DFT results

formula; space group; functional; remark; effective mass of electrons [mₑ]
orthorhombic BaPb3S4; Cmmm; r²SCAN; doubtful; 0.20
monoclinic Rb2GaScO4; P2/m; vdW-DF3-opt1; -; 0.34
HgHfF6; R-3; GGA-PBEsol; -; 0.72
GaSc4N5; I4/m; r²SCAN; doubtful; 0.36
tetragonal BeAg2SnTe4; I-4; GGA-PBEsol; -; 0.18
BaCF; C2/m; GGA-PBEsol; -; 0.95
rhombohedral Ba2CaTa2O8; R-3m; GGA-PBEsol; -; 0.44
trigonal LiTlO2; P3m1; WC; -; 0.29